First-principles data

Within WC, rock-salt tin antimonide (space group Fm3̄m) (-1% [111] uniaxial strain) is found to have a calculated bandgap of 0.00 eV. In experiments on unstrained SnSb (phase not stated), the band gap is 0 eV (a metal, no gap).